Calculations on Sn3SiGe4 [Amm2, orthorhombic] with LAK (remark: doubtful: it includes the strain energy of another functional's geometry) yield a ΔEf of 0.14 eV/atom.
With PBEsol, we obtain for TiV3C2P2 [P3m1, trigonal] a ΔEf of -0.90 eV/atom.
Calculations on Na2TiCrSe4 [P2/m] with WC (remark: doubtful: it includes the strain energy of another functional's geometry) yield a ΔEf of -1.05 eV/atom.
Calculations on SrMnRhP2 [I-4m2] with HSE06 yield a ΔEf of -0.62 eV/atom.
With WC, we obtain for Ga4N2PAs [I-42m] a ΔEf of -0.27 eV/atom.
With PBEsol, we obtain for In4AlPSb4 [R3m, rhombohedral] a ΔEf of -0.08 eV/atom.
With TM, we obtain for HfAuZn2 [F-43m, cubic] a ΔEf of -0.28 eV/atom.
With HSE06, we obtain for YCoP2 [I-4m2] a ΔEf of -0.91 eV/atom.
With SOGGA, we obtain for KScS2 [R-3m] a ΔEf of -1.76 eV/atom.
With WC, we obtain for RbAuS2 [P4/mbm, tetragonal] a ΔEf of -0.65 eV/atom.
Calculations on inverse perovskite Ti3InN with vdW-DF-cx yield a ΔEf of -1.08 eV/atom.
With PBEsol, we obtain for TaIrGe [F-43m, cubic] a ΔEf of -0.59 eV/atom.
Calculations on HfMoGe2 [Imm2, orthorhombic] with PBEsol yield a ΔEf of -0.17 eV/atom.
With r2SCAN, we obtain for TiNb5N6 [R32, rhombohedral] a ΔEf of -1.37 eV/atom.
Calculations on Hf3MoW2N6 [R32, rhombohedral] with PBEsol yield a ΔEf of -0.94 eV/atom.
With vdW-DF3-opt1, we obtain for Cs3Au2Br [Immm, orthorhombic] a ΔEf of -0.85 eV/atom.
With SevenNet-l3i5 (machine-learned potential), we obtain for CuIr3 [Cmmm, orthorhombic] a ΔEf of 0.10 eV/atom.
With TM, we obtain for HfWSSe3 [P3m1, trigonal] (remark: doubtful: it includes the strain energy of another functional's geometry) a ΔEf of -0.92 eV/atom.
Calculations on Ti2InN [R-3m, rhombohedral] with HSE06 yield a ΔEf of -1.12 eV/atom.
Calculations on LaScAs [P4/nmm, tetragonal] with HSE06 yield a ΔEf of -1.17 eV/atom.
Calculations on ZrTi2VGe2 [P4mm, tetragonal] with rSCAN (remark: doubtful: it includes the strain energy of another functional's geometry) yield a ΔEf of -0.54 eV/atom.
Calculations on Ru2GeGa [P4/mmm, tetragonal] with r2SCAN yield a ΔEf of -0.30 eV/atom.
Calculations on Sr3GeO5 [P-43m, cubic] with rVV10 yield a ΔEf of -2.68 eV/atom.
Calculations on SrAl2S2Se2 [Cccm, orthorhombic] with HSE06 yield a ΔEf of -1.53 eV/atom.
With PBEsol, we obtain for Ga2InAsSb2 [Imm2, orthorhombic] a ΔEf of -0.13 eV/atom.
With PET-OMat-S (machine-learned potential), we obtain for V3Zn6AlGa2 [C2/m] a ΔEf of -0.14 eV/atom.
With r2SCAN+SOC, we obtain for HgBe7S5Se3 [P3m1, trigonal] a ΔEf of -0.94 eV/atom.
With optB88-vdW, we obtain for LaRu2Ga3 [P6/mmm, hexagonal] a ΔEf of -0.38 eV/atom.
Calculations on V2CSn MAX phase with LDA (remark: doubtful: it includes the strain energy of another functional's geometry) yield a ΔEf of -0.42 eV/atom.
With HSE06, we obtain for TaWC [Cm, monoclinic] a ΔEf of -0.43 eV/atom.
With MACE-MPA-0 (machine-learned potential), we obtain for NaLi2Nb3O6 [Cm, monoclinic] a ΔEf of -2.30 eV/atom.
Calculations on HfCuSn [P-6m2, hexagonal] with r2SCAN-L yield a ΔEf of -0.18 eV/atom.